Formula, Case, Method, Remark, Activation barrier (from the adsorbed state) [eV]
"NH2/NH-terminated amorphous Si3N4 (4.3 NH2/nm², 4.3 NH/nm²)", "reaction N-H* + Mn(iPr-amd)2 → N-Mn(iPr-amd)* + HiPr-amd (Mn(iPr-amd)2 = bis(N,N'-diisopropylacetamidinato)manganese), 2.33 nm² cell", rev-vdW-DF2//r²SCAN+rVV10, r2SCAN+rVV10 missed its lab check on barriers; a higher saddle may lie on the way; its edge-sharing tetrahedra may be unusually reactive; one patch of a glass that a learned potential made; the adsorbed molecule has a nearly broken bond; the slab has a lower form, 0.13
amorphous HfO2 surface bearing 6.7 OH groups per nm², "reaction O-H* + Hf(OtBu)4 → O-Hf(OtBu)3* + tBuOH (Hf(OtBu)4 = tetrakis(tert-butoxo)hafnium) at a full inhibitor layer of (dimethylamino)trimethylsilane (bound by SiMe3(NMe2) + H* → SiC3H9* + C2H7N; 2.5 per nm²), 1.19 nm² cell", ωB97M-V//r²SCAN+rVV10, "not checked against measurements; a surface atom is drawn up, over an unknown barrier; an unconfirmed saddle; crowded by its periodic images; one patch of a glass that a learned potential made; the top may be a constrained point on the way into the layer", 1.48
(110) face of molybdenum with a half monolayer of atomic oxygen adsorbed in threefold hollow positions (2×1 periodicity), "reaction Ru(tmm)(CO)3 → RuC6H6O2* + CO* (Ru(tmm)(CO)3 = tricarbonyl(trimethylenemethane)ruthenium), 1.12 nm² cell", optB88-vdW//r²SCAN+rVV10, "r2SCAN+rVV10 missed its lab check on barriers; a lower, reacted state exists", 0.30
"Ru(0001), with a quarter layer of O in hcp hollows (2×2)", "reaction Hf(OtBu)4 → C16H35HfO4* + H* (by C-H scission, on the surface's metal atoms; Hf(OtBu)4 = tetrakis(tert-butoxo)hafnium), 1.76 nm² cell", r²SCAN+rVV10, this method missed its lab check on barriers; includes a rearrangement of the surface, 0.56